Calculated properties

TiSnS4 [I-4]; GGA-PBEsol; formation enthalpy -0.7 eV/atom
La1 Si1 Sn2 Zn1 [I4mm]; GGA-PBEsol (remark: without LO-TO splitting); ω_max(Γ) 313 1/cm